{"formula": "non-crystalline InGaZnO4 formed by cooling at 3 kelvin per picosecond", "case": "Ga atom (bonded to 4 O at 1.81 to 1.90 Å), defect-free, melt-quenched sample 3", "xc": "LAK on r2SCAN geometries", "remark": "such values missed their lab check; a learned potential made the glass", "⁷¹Ga C_Q [MHz]": 16.7}
{"formula": "holes self-trapped as a peroxide in the +2 charge state in amorphous indium gallium oxide (In:Ga atomic ratio 1:2)", "case": "residing within a few Å of an O atom with states at the top of the valence band, original first shell: In at 2.02, 2.08 and 2.12 Å", "xc": "HSE06 (relaxed in HSE06)", "remark": "a learned potential made the glass; not checked against measurements, and a related check on crystals missed; one site in one model", "effective correlation energy U [eV]": -0.97}
{"formula": "NH3 on AlN(10-10) with every top Al capped by one OH and every top N capped by one H", "case": "1.08 intact molecules per nm²", "xc": "HSE06-D3//r2SCAN+rVV10", "remark": "not checked against measurements; the surface is metastable, as it has a lower form", "adsorbate binding energy Eb (more negative = stronger binding) [eV]": -0.49}
{"formula": "Au", "sg": "Fm-3m", "case": "r2SCAN structure", "xc": "r2SCAN", "ρ₀ × λ, isotropic constant electron mean free path [×10⁻¹⁶ Ω m²]": 8.52}
{"formula": "YRh5", "sg": "P6/mmm, hexagonal", "case": "DFT-r2SCAN optimised crystal structure", "xc": "r2SCAN + Boltzmann transport with a constant mean free path", "remark": "this method missed its lab check; the bands' parts of the mean Hall coefficient nearly cancel, so unequal scattering could change even its sign", "295 K ordinary Hall coeff. (low field, B along a, − for electrons, + for holes) [×10⁻¹⁰ m³/C]": 0.798, "initial slope dρ_H/dB of the ordinary Hall resistivity at 295 K for B ∥ c (negative if electron-like) [×10⁻¹⁰ m³/C]": 0.698, "directional mean of the ordinary Hall coefficient for ωcτ ≪ 1 at 295 K (RH < 0 for electrons) [×10⁻¹⁰ m³/C]": 0.764}
{"formula": "amorphous SiO2 with 4.1 OH per nm², carrying the product of O-H* + Ru(dmpd)2 → O-Ru(dmpd)* + Hdmpd", "case": "H2 adsorbed, 1.45 nm² supercell", "xc": "transition-state theory on rev-vdW-DF2//r2SCAN+rVV10", "remark": "not checked against measurements; one patch of a glass that a learned potential made; the precursor's own reaction is doubtful; the slab has a lower form", "Arrhenius E_des for intact molecular desorption at 250 °C [eV]": 0.41, "common logarithm of k_des in s⁻¹ for the molecularly adsorbed species leaving intact at 150 °C": 10.6, "common logarithm of k_des in s⁻¹ for the molecularly adsorbed species leaving intact at 250 °C": 11.5, "common logarithm of k_des in s⁻¹ for the molecularly adsorbed species leaving intact at 350 °C": 12.2, "common logarithm of k_des in s⁻¹ for the molecularly adsorbed species leaving intact at 450 °C": 12.6}
{"formula": "adsorption structure of MoOCl4 on bare, non-hydroxylated β-Mo2N(001)", "case": "0.69 intact molecules per nm²", "xc": "r2SCAN+rVV10", "remark": "the surface is metastable, as it has a lower form", "substrate deformation energy E_def,sub [eV]": 0.67, "adsorbate deformation energy [eV]": 3.19, "adsorbate-slab interaction energy, excluding deformation energies [eV]": -10.59, "non-local dispersion part of the adsorption energy [eV]": -0.78, "ZPE change on adsorption [eV]": 0.03, "highest harmonic vibrational frequency of the adsorbate [cm-1]": 709}
{"formula": "ordered Hf0.5Zr0.5O2", "sg": "Pc, monoclinic", "case": "interstitial Fe (Fe_i), ordered alloy, lowest-energy configuration along the migration path", "xc": "HSE06", "remark": "a rival form or path lies close; the supercell may bias an open shell's anisotropy; not checked against measurements", "lowest principal elastic dipole moment at charge 0 (positive sign: defect expands the lattice) [eV]": 12.7, "middle principal value of the elastic dipole tensor Pij at q = 0 (positive = expands the crystal) [eV]": 14.2, "maximum eigenvalue of the elastic dipole tensor Pij for q = 0 (positive = expansive) [eV]": 15.9}
{"formula": "reaction Rh(EtCp)(chd)* → Rh(chd)* + (EtCp)* on Rh(211)", "case": "chd: 1,3-cyclohexadiene", "xc": "rev-vdW-DF2", "remark": "DFT didn't follow the whole path; the saddle is mainly another motion than the bond's breaking", "Rh-C bond length in the transition state (breaking bond) [Å]": 2.35, "ν_imag of the transition state (magnitude, slab frozen) [cm-1]": 29, "net QTAIM charge on the adsorbate in the transition state [e]": -0.21, "zero-point energy correction to the forward activation energy [eV]": -0.04}
{"formula": "pristine TiN(100)", "case": "bis(ethylcyclopentadienyl)ruthenium adsorbed on a full inhibitor layer of acetylacetone (enol) (bound by Hacac → C5H7O2* + ½ H2; 3.4 per nm²), 1.78 nm² supercell", "xc": "optB88-vdW//r2SCAN+rVV10", "remark": "not checked against measurements; its electronic state is in doubt", "molecular adsorption energy (negative if bound) [eV]": -0.78}
{"formula": "In-Ga-O in the amorphous phase (In:Ga at. ratio 1:1)", "case": "O atom (bonded to 2 In and 1 Ga; 3.80 Å from the defect) at an O vacancy holding two H (charge +2; as one H on metal and a hydroxyl; the missing O was bonded to 1 In and 2 Ga; nearest metals Ga at 1.8 Å, Ga at 1.9 Å, In at 2.4 Å, Ga at 3.4 Å and In at 3.8 Å)", "xc": "HSE06 on r2SCAN geometries", "remark": "such values missed their lab check; a learned potential made the glass", "¹⁷O QCC (C_Q) [MHz]": 4.88}
{"formula": "amorphous In-Ga-Zn oxide (In:Ga:Zn = 3:1:1)", "case": "O atom (bonded to 3 In and 1 Ga; 2.86 Å from the defect) at interstitial H (charge -1; as H on metal; nearest metals In at 1.8 Å, In at 2.2 Å, Ga at 2.6 Å, In at 2.8 Å and In at 3.4 Å)", "xc": "r2SCAN", "remark": "not checked against measurements; a learned potential made the glass; usually not the lowest form at this charge; includes a lasting rearrangement of the glass; without the cell's charged background, about 0.2 eV higher per unit of positive charge; with the core hole its sign may differ", "initial-state O 1s binding energy relative to the average for oxygen in the defect-free film [eV]": 0.71, "change in the atom's initial-state O 1s binding energy on introducing the defect [eV]": 0.16}